Calculated properties

According to r2SCAN+rVV10, a Ta atom (in Cl4Ta; bonded to 4 Cl, and to 2 O of the surface) of the adsorbed product of the step O-H* + TaCl5 → O-TaCl4* + HCl on hydroxylated monoclinic ZrO2(-111), with 4.5 bridging OH per nm² (coverage 0.75 per nm²) (remark: the product may have lower forms) has a smallest bond length d(Ta–Cl) of 2.33 Å, a maximum bond distance r_max(Ta–Cl) of 2.63 Å, a minimum Ta–O bond distance to the substrate of 1.80 Å, a longest adsorbate–surface Ta–O bond of 2.00 Å and a vertical position with respect to the top non-H surface atom prior to adsorption of 1.1 Å.